Calculations on Ga₂PtDy in Cmcm with r2SCAN yield a bulk modulus of 120 GPa.

With HSE06, we obtain for RaBaO₄ in Cmmm a calculated least direct gap of 3.94 eV.

With r2SCAN, we obtain for Ni₅Y₂B₄ in C2/m a density of 6.59 g/cm³, an energy above competing phases of 28 meV/atom, a cohesive energy of 5.65 eV/atom and a states at Fermi level of 0.45 per eV per atom.

Calculations on the (001) surface plane of AlHg₂CuSe₄ in I4̄2m (against: water) with band alignment (HSE06, as a correction to r2SCAN+rVV10) yield a margin for making hydrogen at pH 7 by HSE06 of -0.52 eV, a margin for making oxygen at pH 7 by HSE06 of 0.17 eV and a limiting margin for splitting neutral water by HSE06 at the most stable face of -0.52 eV.